DFT results

Within r²SCAN+rVV10, MoNb2Se3Te3 (space group P3m1) is found to have a ΔE_f of -0.60 eV atom⁻¹.
Li4Ga4Se7Te (space group P3m1) was studied in PET-MAD-S 1.6 (machine-learned potential) (remark: doubtful: it includes the strain energy of another functional's geometry), where its ΔE_f equals -0.60 eV atom⁻¹.
Within RPA@r²SCAN, PbSc2ZrO6 (space group R32, rhombohedral) is found to have a ΔE_f of -3.05 eV atom⁻¹.
Pb3Zn3S2Se4 (space group P-3m1, trigonal) was studied in revTPSS (remark: doubtful: it includes the strain energy of another functional's geometry), where its ΔE_f equals -0.46 eV atom⁻¹.
PbGeS2O8 (space group R-3m, rhombohedral) was studied in HSE06, where its ΔE_f equals -1.37 eV atom⁻¹.
Within r2SCAN, TiVN2 (space group R-3m, rhombohedral) is found to have a ΔE_f of -1.59 eV atom⁻¹.
Within vdW-DF3-opt1, Ti2PtS6 (space group P-3m1, trigonal) is found to have a ΔE_f of -1.16 eV atom⁻¹.
SrCu2BiF8 (space group P-1, triclinic) was studied in PBEsol, where its ΔE_f equals -2.29 eV atom⁻¹.
Within AM05, Pb5S2Se2Te (space group C2/m) (remark: doubtful: it includes the strain energy of another functional's geometry) is found to have a ΔE_f of -0.56 eV atom⁻¹.
Within SevenNet-l3i5 (machine-learned potential), NbAu6Zn (space group P4/mmm, tetragonal) is found to have a ΔE_f of -0.03 eV atom⁻¹.
Within MACE-MPA-0 (machine-learned potential), Zn2AlPN4 (space group I-4, tetragonal) is found to have a ΔE_f of -0.70 eV atom⁻¹.
Gd3ZrO (space group P-4m2) was studied in r2SCAN, where its ΔE_f equals -1.12 eV atom⁻¹.